Computed values

crystal & space group & theory & result \\
\hline
Ca$_2$Co$_2$CP$_2$ & C2/m & r²SCAN & electrons per atom (filled shells, Co 3d) 7.9; band centre from the Fermi level (filled shells, Co 3d) -2.79 eV; electrons per atom (filled shells, C 2p) 3.4; band centre from the Fermi level (filled shells, C 2p) -4.08 eV; electrons per atom (filled shells, P 3p) 4.2; band centre from the Fermi level (filled shells, P 3p) -3.92 eV \\
Gd$_4$B$_4$O$_{11}$F$_2$ & C2/c & r²SCAN & electrons per atom (filled shells, Gd 5d) 1.1; band centre from the valence band top (filled shells, Gd 5d) -3.03 eV; electrons per atom (filled shells, Gd 4f) 7.1; band centre from the valence band top (filled shells, Gd 4f) -2.44 eV; electrons per atom (filled shells, B 2p) 1.0; band centre from the valence band top (filled shells, B 2p) -4.83 eV \\
Pt$_6$ZnAl & P4/mmm & r²SCAN & electrons per atom (filled shells, Pt 5d) 9.0; band centre from the Fermi level (filled shells, Pt 5d) -3.48 eV; electrons per atom (filled shells, Zn 3d) 10; band centre from the Fermi level (filled shells, Zn 3d) -7.07 eV; electrons per atom (filled shells, Al 3p) 2.1; band centre from the Fermi level (filled shells, Al 3p) -5.05 eV \\
Na2LaPuO6 & P21/c & r2SCAN+U & electrons per atom (filled shells, La 5d) 1.1; band centre from the valence band top (filled shells, La 5d) -2.26 eV; electrons per atom (filled shells, La 4f) 0.2; band centre from the valence band top (filled shells, La 4f) -1.25 eV; electrons per atom (filled shells, Pu 6d) 1.7; band centre from the valence band top (filled shells, Pu 6d) -2.96 eV \\
MnPd$_5$Ag$_2$ & I4/mmm & r²SCAN & electrons per atom (filled shells, Mn 3d) 5.4; band centre from the Fermi level (filled shells, Mn 3d) -2.93 eV; electrons per atom (filled shells, Pd 4d) 9.4; band centre from the Fermi level (filled shells, Pd 4d) -2.41 eV; electrons per atom (filled shells, Ag 4d) 9.8; band centre from the Fermi level (filled shells, Ag 4d) -4.40 eV \\
LaPd$_2$Si$_2$ & I4/mmm & r²SCAN & electrons per atom (filled shells, La 5d) 2.2; band centre from the Fermi level (filled shells, La 5d) -2.56 eV; electrons per atom (filled shells, La 4f) 0.2; band centre from the Fermi level (filled shells, La 4f) -2.29 eV; electrons per atom (filled shells, Pd 4d) 9.2; band centre from the Fermi level (filled shells, Pd 4d) -3.63 eV \\
Y3Cu4B4C3 & I4/mmm & r²SCAN & electrons per atom (filled shells, C 2p) 3.3; band centre from the Fermi level (filled shells, C 2p) -3.67 eV \\
CaSbF5 & P21/c & r²SCAN & electrons per atom (filled shells, Sb 5s) 1.7; band centre from the valence band top (filled shells, Sb 5s) -5.06 eV; electrons per atom (filled shells, Sb 5p) 1.1; band centre from the valence band top (filled shells, Sb 5p) -3.98 eV; electrons per atom (filled shells, F 2p) 5.7; band centre from the valence band top (filled shells, F 2p) -3.42 eV \\
CaY$_2$Te$_3$ & P$\bar{3}$m1 & r2SCAN+rVV10 & electrons per atom (filled shells, Y 4d) 2.3; electrons per atom (filled shells, Te 5s) 1.7; band centre from the Fermi level (filled shells, Te 5s) -12.78 eV; electrons per atom (filled shells, Te 5p) 4.8; band centre from the Fermi level (filled shells, Te 5p) -4.42 eV \\
C$_3$H$_3$NOS$_2$ & P2$_1$/c & r2SCAN+rVV10 & electrons per atom (filled shells, C 2p) 2.3; band centre from the valence band top (filled shells, C 2p) -5.81 eV; electrons per atom (filled shells, H 1s) 0.6; band centre from the valence band top (filled shells, H 1s) -6.68 eV; electrons per atom (filled shells, O 2p) 4.6; band centre from the valence band top (filled shells, O 2p) -3.96 eV \\
3R-NbSe$_2$ & R3m & r2SCAN+rVV10 & electrons per atom (filled shells, Nb 4d) 4.1; electrons per atom (filled shells, Se 4p) 4.3; band centre from the Fermi level (filled shells, Se 4p) -3.05 eV \\
MgMn$_3$TiO$_8$ & C2/m & r2SCAN+U & electrons per atom (filled shells, Mn 3d) 4.9; band centre from the valence band top (filled shells, Mn 3d) -3.97 eV; electrons per atom (filled shells, Ti 3d) 1.9; band centre from the valence band top (filled shells, Ti 3d) -4.42 eV; electrons per atom (filled shells, O 2p) 5.0; band centre from the valence band top (filled shells, O 2p) -3.65 eV \\
ScSn$_3$ & Cmcm & r²SCAN & electrons per atom (filled shells, Sc 3d) 2.0; band centre from the Fermi level (filled shells, Sc 3d) -1.74 eV; electrons per atom (filled shells, Sn 5s) 1.5; band centre from the Fermi level (filled shells, Sn 5s) -7.28 eV; electrons per atom (filled shells, Sn 5p) 2.7; band centre from the Fermi level (filled shells, Sn 5p) -3.10 eV \\
YBO$_3$ & R$\bar{3}$c & r²SCAN & electrons per atom (filled shells, Y 4d) 1.1; band centre from the valence band top (filled shells, Y 4d) -3.01 eV; electrons per atom (filled shells, B 2p) 1.0; band centre from the valence band top (filled shells, B 2p) -4.19 eV; electrons per atom (filled shells, O 2p) 4.9; band centre from the valence band top (filled shells, O 2p) -2.48 eV \\
Sc$_2$Mg$_7$ & P$\bar{3}$1m & r²SCAN & electrons per atom (filled shells, Sc 3d) 2.1; band centre from the Fermi level (filled shells, Sc 3d) -0.93 eV \\
Ca$_2$AgCoF$_8$ & Cmmm & r2SCAN+U & electrons per atom (filled shells, Ag 4d) 9.6; band centre from the Fermi level (filled shells, Ag 4d) -2.10 eV; electrons per atom (filled shells, Co 3d) 6.8; band centre from the Fermi level (filled shells, Co 3d) -4.21 eV; electrons per atom (filled shells, F 2p) 5.8; band centre from the Fermi level (filled shells, F 2p) -3.88 eV \\
GdScO3 & Imma & r²SCAN & electrons per atom (filled shells, O 2p) 4.9; band centre from the valence band top (filled shells, O 2p) -1.95 eV \\
Rh$_2$InSi & P4/mmm & r²SCAN & electrons per atom (filled shells, Si 3p) 2.6; band centre from the Fermi level (filled shells, Si 3p) -5.37 eV \\
C$_{10}$H$_{10}$Cl$_2$N$_2$O & P$\bar{1}$ & r2SCAN+rVV10 & electrons per atom (filled shells, N 2p) 3.4; band centre from the valence band top (filled shells, N 2p) -4.84 eV; electrons per atom (filled shells, Cl 3p) 5.1; band centre from the valence band top (filled shells, Cl 3p) -3.18 eV \\
RbCuH$_2$F$_8$ & C2/m & r²SCAN & electrons per atom (filled shells, F 2p) 5.5; band centre from the valence band top (filled shells, F 2p) -1.55 eV \\
Pt$_8$In$_2$Bi & P4/mmm & r²SCAN & electrons per atom (filled shells, Bi 6s) 1.7; band centre from the Fermi level (filled shells, Bi 6s) -11.72 eV; electrons per atom (filled shells, Bi 6p) 3.2; band centre from the Fermi level (filled shells, Bi 6p) -4.11 eV \\
CaY$_2$InN & P4/mmm & r²SCAN & electrons per atom (filled shells, Y 4d) 1.8; band centre from the Fermi level (filled shells, Y 4d) -2.04 eV; electrons per atom (filled shells, In 5s) 1.2; band centre from the Fermi level (filled shells, In 5s) -5.43 eV; electrons per atom (filled shells, In 5p) 3.0; band centre from the Fermi level (filled shells, In 5p) -1.19 eV \\
ZrMn$_5$P$_3$ & P2$_1$/m & r²SCAN & electrons per atom (filled shells, Zr 4d) 3.2; band centre from the Fermi level (filled shells, Zr 4d) -3.07 eV; electrons per atom (filled shells, Mn 3d) 5.8; band centre from the Fermi level (filled shells, Mn 3d) -2.61 eV; electrons per atom (filled shells, P 3p) 3.9; band centre from the Fermi level (filled shells, P 3p) -5.16 eV \\
Hf$_4$AgSi$_4$ & C2/m & r²SCAN & electrons per atom (filled shells, Hf 5d) 3.3; band centre from the Fermi level (filled shells, Hf 5d) -2.48 eV; electrons per atom (filled shells, Ag 4d) 9.6; band centre from the Fermi level (filled shells, Ag 4d) -6.12 eV; electrons per atom (filled shells, Si 3p) 3.0; band centre from the Fermi level (filled shells, Si 3p) -3.99 eV \\
MgNiIn$_5$ & P4/mmm & r²SCAN & electrons per atom (filled shells, Ni 3d) 8.9; band centre from the Fermi level (filled shells, Ni 3d) -1.90 eV; electrons per atom (filled shells, In 5s) 1.2; band centre from the Fermi level (filled shells, In 5s) -5.51 eV; electrons per atom (filled shells, In 5p) 2.1; band centre from the Fermi level (filled shells, In 5p) -3.62 eV \\
Ag$_6$MgF$_8$ & R$\bar{3}$ & r²SCAN & electrons per atom (filled shells, Ag 4d) 9.9; band centre from the valence band top (filled shells, Ag 4d) -1.13 eV; electrons per atom (filled shells, F 2p) 5.7; band centre from the valence band top (filled shells, F 2p) -3.48 eV \\
SrAuIn & P-6m2 & r²SCAN & electrons per atom (filled shells, Au 5d) 9.7; band centre from the Fermi level (filled shells, Au 5d) -4.48 eV; electrons per atom (filled shells, In 5s) 1.6; band centre from the Fermi level (filled shells, In 5s) -5.41 eV; electrons per atom (filled shells, In 5p) 2.7; band centre from the Fermi level (filled shells, In 5p) -1.86 eV \\
La$_4$Ni$_4$Bi$_3$Sb$_5$ & P$\bar{4}$m2 & r2SCAN+rVV10 & electrons per atom (filled shells, La 5d) 2.3; electrons per atom (filled shells, La 4f) 0.2; band centre from the Fermi level (filled shells, La 4f) -1.64 eV; electrons per atom (filled shells, Ni 3d) 9.0; band centre from the Fermi level (filled shells, Ni 3d) -1.66 eV; electrons per atom (filled shells, Bi 6s) 1.7 \\
Gd$_2$W$_3$O$_{12}$ & Pba2 & r²SCAN & electrons per atom (filled shells, Gd 5d) 1.1; band centre from the valence band top (filled shells, Gd 5d) -2.80 eV; electrons per atom (filled shells, Gd 4f) 7.0; band centre from the valence band top (filled shells, Gd 4f) -1.97 eV; electrons per atom (filled shells, W 5d) 3.1; band centre from the valence band top (filled shells, W 5d) -3.46 eV \\
TiNbSn & P6$_3$/mmc & r²SCAN & electrons per atom (filled shells, Ti 3d) 2.9; band centre from the Fermi level (filled shells, Ti 3d) -1.82 eV; electrons per atom (filled shells, Nb 4d) 4.4; band centre from the Fermi level (filled shells, Nb 4d) -1.97 eV; electrons per atom (filled shells, Sn 5s) 1.3; band centre from the Fermi level (filled shells, Sn 5s) -8.54 eV \\
Sc2MnIr3Si4 & P-4m2 & r²SCAN & electrons per atom (filled shells, Si 3p) 2.9; band centre from the Fermi level (filled shells, Si 3p) -4.23 eV \\
Cl$_{2}$Cs$_{2}$F$_{4}$Ir & I4/mmm, #139 & r2SCAN+rVV10 & electrons per atom (filled shells, Cs 5p) 6.0; band centre from the valence band top (filled shells, Cs 5p) -6.95 eV; electrons per atom (filled shells, Ir 5d) 6.6; band centre from the valence band top (filled shells, Ir 5d) -3.32 eV; electrons per atom (filled shells, Cl 3p) 5.5; band centre from the valence band top (filled shells, Cl 3p) -2.41 eV \\